DFT results

HfTi3Si2C6 (space group P3m1) | DFT-r2SCAN | lattice parameter a: 3.287 Å | lattice parameter c: 16.19 Å | volumetric mass density: 4.934 g/cm³ | mean nearest-neighbor separation: 1.973 Å
Ba2ScAl3O8 (space group P3) | DFT-PBEsol | cell volume per atom: 16 Å³/atom
ScPb2TaO6 (space group P4/mbm) | TM | theoretical min. direct gap: 1.818 eV
Li6PO5I (space group F-43m), (001) plane strained biaxially by +2% | DD-PBE0 | theoretical band gap: 8.0 eV
CsRbCu2H4 (space group F-43m) | PET-OMat-S (machine-learned potential) (remark: without LO-TO splitting) | highest optical phonon frequency at Γ: 1464 1/cm
Sr2CrTaO6 (space group I4/m) | DFT-PBEsol (remark: not the ground state) | net magnetization: 0.3 μB per atom
BaSrIrMg (space group R3m), (0001) plane strained biaxially by -1.2% | DFT-r2SCAN | strain perpendicular to the (0001) plane: 0.848 %
Co2Si3 (space group P-4c2) | DFT-r2SCAN | DOS within ~0.4 eV of EF: 0.595 states/eV per atom